With HSE06 on r2SCAN geometries, we obtain for a Ga atom (neighbours O at 1.80, 1.86 and 1.87 Å; H at 1.60 Å; nearest metal In at 2.95 Å; 1.6 Å from the defect) at interstitial H (charge -1; as H on metal; nearest metals Ga at 1.6 Å, Zn at 1.8 Å, Zn at 2.9 Å, Zn at 3.2 Å and Zn at 3.3 Å) in amorphous InGaZnO₄ (a-InGaZnO₄) (remark: such values missed their lab check; a learned potential made the glass; the structure isn't a minimum in HSE06; usually not the lowest form at this charge) a ⁷¹Ga quadrupolar coupling constant C_Q of 12.4 MHz and a η (EFG) of 0.10.
Calculations on a Ga atom (neighbours O at 1.88, 1.88, 1.89, 1.94 and 2.20 Å; nearest metal Ga at 3.05 Å; 3.13 Å from the defect) at interstitial H (charge +1; as a hydroxyl; nearest metals Ga at 2.3 Å, Ga at 2.4 Å, Ga at 2.5 Å, Ga at 2.7 Å and Ga at 3.1 Å) in amorphous Ga₂O₃ (a-Ga₂O₃) with HSE06 on r2SCAN geometries (remark: such values missed their lab check; a learned potential made the glass) yield a ⁷¹Ga quadrupolar coupling constant C_Q of -21.6 MHz and a η (EFG) of 0.74.
With r2SCAN, we obtain for a Ga atom (bonded to 4 O at 1.83 to 1.89 Å) (the 2nd highest in coupling of 3 such) in amorphous In-Ga-Zn-O (In:Ga:Zn = 2:1:1) (sample 6, generated by quenching, no defect introduced) (remark: such values missed their lab check; a learned potential made the glass) a ⁷¹Ga quadrupolar coupling constant C_Q of 15.7 MHz and a η (EFG) of 0.41.
Calculations on a Ga atom (bonded to 5 O at 1.87 to 2.18 Å) in a-GaZnO (Ga:Zn = 2:1) (sample 2, generated by quenching, no defect introduced) with HSE06 on r2SCAN geometries (remark: such values missed their lab check; a learned potential made the glass; the sign means little, as η is near 1) yield a ⁷¹Ga quadrupolar coupling constant C_Q of 14.1 MHz.